crystal  symmetry  theory  compression modulus [GPa]  measured
Cd<sub>5</sub>S<sub>2</sub>SeTe<sub>2</sub>  R3m  PBEsol  49  -
Sc<sub>2</sub>PdPtSb<sub>2</sub>  P-4m2  r²SCAN  116  -
Mg<sub>3</sub>Cd<sub>5</sub>S<sub>8</sub>  Pm  PET-OMAD-S+D3(BJ) (machine-learned potential)  63  -
Mg<sub>2</sub>TiGeO<sub>6</sub>  R3  PBEsol  176  -
Fe3Ni2  C2/m  EAM (force field)  140  Fe0.60Ni0.40 (alloy, Fm-3m): bulk modulus = 129 GPa (paramagnetic-state modulus)
FePd2Co3Ni3  P31m  PET-OMat-S (machine-learned potential)  202  -
aluminum arsenide (AlAs)  -  GFN1-xTB (tight binding)  67  bulk modulus = 74 GPa (zincblende)
Cu<sub>3</sub>VSeS<sub>3</sub>  R3m  PBE  40  -
LuLaB8  Pmc21  MACE-MPA-0 (machine-learned potential)  185  -
Fe<sub>2</sub>CoNiB<sub>2</sub>  Fmm2  PET-OMat-S (machine-learned potential)  229  -
Ge<sub>2</sub>AsP  Cm  PET-OMAD-S+D3(BJ) (machine-learned potential)  52  -
Al<sub>3</sub>GaP<sub>2</sub>As<sub>2</sub>  Pm  GFN1-xTB (tight binding)  67  -
Ti<sub>6</sub>BGa<sub>2</sub>  P-62m  PET-OMAD-S (machine-learned potential)  124  -
Mg<sub>2</sub>SnSiN<sub>4</sub>  Pc  PBEsol  150  -
Co<sub>2</sub>NiRuSi<sub>8</sub>  Pmm2  GFN1-xTB (tight binding)  140  -
ScCu2AlO4  C2/m  MACE-MPA-0+D3(BJ) (machine-learned potential)  155  -
zinc-blende SnGe  -  LDA  56  -
Ti<sub>4</sub>Ni<sub>4</sub>SiGe<sub>3</sub>  Pm  SevenNet-l3i5 (machine-learned potential)  159  -
Hf<sub>2</sub>GeSiO<sub>8</sub>  I-4  MACE-MPA-0 (machine-learned potential)  223  -
PdPt<sub>5</sub>Ge<sub>3</sub>  Amm2  PET-OMAD-S (machine-learned potential)  195  -
Mg<sub>2</sub>PbO<sub>4</sub>  Fd-3m  PBE  125  -
Mo2Re  Fmmm  PET-OMAD-S (machine-learned potential)  291  -
Cu<sub>2</sub>InGaO<sub>4</sub>  P-3m1  PBEsol  151  -
HfZrGeTiO<sub>8</sub>  I-4  PBEsol  220  -